crystal; symmetry; case; theory; remark; result
AuI4O12Rb; C2; neutral iodine monovacancy (site 2 of 2), 36-atom supercell; DFT (r2SCAN); doubtful: the result may have an error that comes from the set-up or the analysis; largest spin moment on one atom 0.322 μB
trirutile-type nickel antimonate; -; (100)-oriented surface, 4.7 Å thick; HISS; -; largest spin moment on one atom 1.771 μB
ScHfRhCo; F-43m; (110) surface, 6.7 Å film; optB86b-vdW; -; largest spin moment on one atom 0.000 μB
bis(hydrazine)manganese(II) chloride; C2/m; -; HLE17; -; largest spin moment on one atom 4.638 μB
Mn2NiO8; P-3; 2D sheet, number of layers: 2; LDA+U; -; largest spin moment on one atom 1.658 μB
BiGa14Se7Te13; P1; -; WC; doubtful; largest spin moment on one atom 0.044 μB
BiNiO4; I41md; (110)-oriented surface, 9.5 Å thick; DFT (r2SCAN); -; largest spin moment on one atom 0.979 μB
B5H3O11Sr2; C2; fluorine-on-oxygen substitution (site 6 of 6), 1 in every 22 substituted; hybrid DFT (HSE06); doubtful: the result may have an error that comes from the set-up or the analysis; largest spin moment on one atom 0.039 μB
Co2FeNi2Pt5; P4/mmm; copper-on-cobalt substitution, 25% Cu-doped; DFT (r2SCAN); -; largest spin moment on one atom 3.296 μB
MnO4Pd; C2/m; 2D sheet, number of layers: 2; r²SCAN+rVV10; not the ground state; largest spin moment on one atom 2.709 μB
CsGd2RbSe4; P2/m; -; DFT (r2SCAN); -; "largest spin moment on one atom 7.024 μB; energy of mixing from RbGdSe2 and CsGdSe2 in the R-3m structure 6.070 meV/atom"
γ-manganese(II) selenide; -; (10-10)-oriented surface, 10.8 Å thick; SCAN+rVV10; not the ground state; largest spin moment on one atom 4.502 μB
HfS6VZr; P312; 2D sheet, number of layers: 1; HSE06+D3(BJ); -; largest spin moment on one atom 1.063 μB
AlCu2FeO4; P-3m1; (10-10)-oriented surface, 4.9 Å thick; DFT (r2SCAN); -; largest spin moment on one atom 3.868 μB
O3RuV; P-1; (010)-oriented surface, 8.5 Å thick; hybrid DFT (HSE06); doubtful: the run may have ended in a false, metastable or unconverged electronic or spin state; largest spin moment on one atom 1.511 μB
CsMo2O8V; -; film with its surfaces parallel to the (10-10) planes, with a thickness of about 15 Å; DFT (r2SCAN); -; largest spin moment on one atom 1.505 μB